Calculated properties

Al on Zn's site in wurtzite ZnSe [P63mc] (in the growth that favours it most) was studied in r2SCAN with HSE06 band edges, where its formation energy with Fermi level at valence band top (charge +1) equals -1.48 eV and its formation energy with Fermi level at valence band top (charge 0) equals 0.95 eV.
Within r2SCAN with HSE06 band edges, BeZn4S5 [I-4m2, No. 119] is found to have a p type limit above valence band of -0.24 eV and a n type limit below conduction band of 0.73 eV.
Within HSE06 hybrid DFT, Nb on Hf's site next to Sc on Hf's site in monoclinic HfO2 [P21/c] is found to have a binding energy (positive if they attract) (Nb_Hf(+1) + Sc_Hf(0) → Nb_Hf–Sc_Hf(+1)) of 0.10 eV, a binding energy (positive if they attract) (Nb_Hf(+1) + Sc_Hf(-1) → Nb_Hf–Sc_Hf(0)) of 0.30 eV, a binding energy (positive if they attract) (Nb_Hf(0) + Sc_Hf(-1) → Nb_Hf–Sc_Hf(-1)) of 0.05 eV and a binding energy (positive if they attract) (Nb_Hf(-1) + Sc_Hf(-1) → Nb_Hf–Sc_Hf(-2)) of -0.17 eV.
The (100) surface plane of perovskite GaYO3 (2 O termination above Y, from the bulk band edges) was studied in r2SCAN meta-GGA, where its electron affinity equals 2.24 eV.